MnTiO₂Br₂ [No. 25] by rev-vdW-DF2 → d_max from Br to its first coordination shell 2.603 Å
Cs₂Ge₂Br₃I₃ [No. 47] by DFT (PBE) → d_max from Br to its first coordination shell 2.934 Å
Bi4AsO4Br [C2/m], -3% uniaxial strain along [100] by DFT (PBE) → d_max from Br to its first coordination shell 4.152 Å, average lateral strain 0.661 %
CsPbBr3 [Amm2] by DFT (PBEsol) → d_max from Br to its first coordination shell 2.977 Å
TiF₂Br₂ [No. 65] by PBE+D3(BJ) → d_max from Br to its first coordination shell 2.405 Å
Pb₃WO₅BrCl [No. 63] by r2SCAN meta-GGA → d_max from Br to its first coordination shell 3.132 Å
chromous bromide [No. 12], under an applied pressure of 6 GPa by rVV10 (remark: not the ground state) → d_max from Br to its first coordination shell 2.534 Å, ΔV/V -16.23 %
YTaBr₂Cl₆ [No. 1], -0.5% [001] uniaxial strain by PBE+D3(BJ) → d_max from Br to its first coordination shell 2.610 Å